Calculated properties

crystal; space group; system; theory; result
Li5Ge3Sb; Amm2, no. 38; wavelength: 633, thickness: 10; DFT-PBEsol; "smallest eigenvalue of the plasma frequency tensor 3.02 eV; median-to-maximum ratio of the plasma frequencies along the three principal axes 1; power reflection coefficient at 633 nm 72 %; LSPR quality factor −ε′/ε″ (λ = 633 nm) 1.98; color coordinate L* 89; a* (+ red, − green) -2"
LiPo4Te3; Immm, no. 71; -; DFT-r2SCAN; "smallest eigenvalue of the plasma frequency tensor 6.49 eV; median-to-maximum ratio of the plasma frequencies along the three principal axes 0.95; solar absorptance αs (flat surface) 12 %; T_vis (daylight, 10 nm thick film) 28 %; LSPR quality factor −ε′/ε″ (λ = 633 nm) 2.44; power reflection coefficient at 633 nm 89 %"
Mg3TaN3F; Pm-3m, no. 221; -; DFT-r2SCAN; "smallest eigenvalue of the plasma frequency tensor 4.88 eV; median-to-maximum ratio of the plasma frequencies along the three principal axes 1; solar absorptance αs (flat surface) 42 %; T_vis (daylight, 10 nm thick film) 91 %; LSPR quality factor −ε′/ε″ (λ = 633 nm) 0.79; power reflection coefficient at 633 nm 41 %"
ZnHf2S4; Fd-3m; -; DFT-r2SCAN; "smallest eigenvalue of the plasma frequency tensor 3.27 eV; median-to-maximum ratio of the plasma frequencies along the three principal axes 1; solar absorptance αs (flat surface) 56 %; T_vis (daylight, 10 nm thick film) 91 %; LSPR quality factor −ε′/ε″ (λ = 633 nm) 0.00; power reflection coefficient at 633 nm 3 %"
NaCl-type ZnSe; -; -; DFT-r2SCAN; "smallest eigenvalue of the plasma frequency tensor 2.37 eV; median-to-maximum ratio of the plasma frequencies along the three principal axes 1; solar absorptance αs (flat surface) 70 %; T_vis (daylight, 10 nm thick film) 60 %; LSPR quality factor −ε′/ε″ (λ = 633 nm) 0.00; power reflection coefficient at 633 nm 31 %"
Ba4Bi3SnO12; Im-3m, no. 229; -; DFT-r2SCAN; "smallest eigenvalue of the plasma frequency tensor 2.79 eV; median-to-maximum ratio of the plasma frequencies along the three principal axes 1; solar absorptance αs (flat surface) 73 %; T_vis (daylight, 10 nm thick film) 91 %; LSPR quality factor −ε′/ε″ (λ = 633 nm) 0.00; power reflection coefficient at 633 nm 3 %"
Si15C16P; I-43m, no. 217; -; DFT-r2SCAN; "smallest eigenvalue of the plasma frequency tensor 3.14 eV; median-to-maximum ratio of the plasma frequencies along the three principal axes 1; solar absorptance αs (flat surface) 72 %; T_vis (daylight, 10 nm thick film) 90 %; LSPR quality factor −ε′/ε″ (λ = 633 nm) 0.00; power reflection coefficient at 633 nm 13 %"
Cu4Se3S; P63/mmc, no. 194; wavelength: 1064, thickness: 10; r2SCAN+rVV10; "smallest eigenvalue of the plasma frequency tensor 1.53 eV; median-to-maximum ratio of the plasma frequencies along the three principal axes 1; spectral width of the transparent region above the lowest plasmon frequency 0.00 eV; power reflection coefficient at 1064 nm 65 %; LSPR quality factor −ε′/ε″ (λ = 1064 nm) 0.22; color coordinate L* 61"